the reaction CH2NH2* → CHNH2* + H* on Ni(111) / r2SCAN+rVV10//rev-vdW-DF2 (remark: not checked against measurements) / ΔrE for separately adsorbed species -0.04 eV
fluorinated β-phase Ga2O3(010) with 11.6 F per square nanometre, ligand transfer F* + NbCl5 → Cl* + NbFCl4, which hands Cl to a top Ga atom (originally bonded to 3 F and 2 O), 1.37 nm² surface cell / ωB97M-V//r2SCAN+rVV10 (remark: not checked against measurements; the ligand ends on another atom; the surface is metastable, as it has a lower form) / reaction energy ΔE = E(separated products) − E(separated reactants) -0.65 eV / ΔE_des of the gaseous product 1.00 eV
amorphous Al2O3 surface bearing 7.2 OH groups per nm², reaction [C5H7O2]* + Mo(NMe2)4 → NMe2* + [C5H7O2]Mo(NMe2)3* (Mo(NMe2)4 = tetrakis(dimethylamido)molybdenum) at a full inhibitor layer of acetylacetone (enol) (bound by Hacac + OH* → C5H7O2* + H2O; 3.6 per nm²), less one molecule per cell,, 1.11 nm² supercell / rev-vdW-DF2//r2SCAN+rVV10 (remark: not checked against measurements; one patch of a glass that a learned potential made; the slab has a lower form) / adsorbed-product state energy with respect to the isolated reactants 0.79 eV
Si(100)-(2×1), with one Cl on each dimer atom, reaction Cl* + PH2(tBu) → PH(tBu)* + HCl (PH2(tBu) = (tert-butyl)phosphine), 1.18 nm² cell / rev-vdW-DF2//r2SCAN+rVV10 (remark: not checked against measurements) / adsorbed-product state energy with respect to the isolated reactants 0.27 eV / net reaction energy with reactants and products at infinite separation 0.48 eV / energy required to desorb the gaseous product 0.21 eV
reaction Ir(EtCp)(cod)* → Ir(cod)* + (EtCp)* on Ir(111), cod: 1,5-cyclooctadiene / RPBE//rev-vdW-DF2 (remark: this method puts whole depositions too far uphill) / ΔrE for separately adsorbed species -1.72 eV
reaction Mo(PhEt)2* + O* → Mo(cyclo[C(CHCH3)CHCHCHCHCH])(PhEt)* + OH* on Mo(111), PhEt: ethylbenzene / optB88-vdW//rev-vdW-DF2 (remark: this method puts whole depositions too far uphill) / ΔrE for separately adsorbed species -3.00 eV
ZrO2 (amorphous), reaction Zr-O + H2O → Zr-OH + H-O of one molecule with one Zr-O bond, local geometry of one site selected for a low transition state: Zr–O 2.01 Å, Zr–O–Zr 150°, 7 O nearest neighbours at the attacked Zr, 2 Zr at the leaving O / rev-vdW-DF2 on r2SCAN+rVV10 geometries (remark: the same calculation in r2SCAN+rVV10 missed its lab check on reaction energies; a learned potential made the glass; other bonds change too; the search is unsure in glasses with a metal; the molecule falls apart with next to no barrier; the attacked bond doesn't fully break) / reaction energy ΔE referenced to the isolated molecule and the bare glass, negative if favorable -0.51 eV
the reaction CCHCH2CHCCH2CH2CHO* + O* → CCHCH2CCCH2CH2CHO* + OH* on Ru(0001) / r2SCAN+rVV10//rev-vdW-DF2 (remark: not checked against measurements) / ΔrE for separately adsorbed species 0.02 eV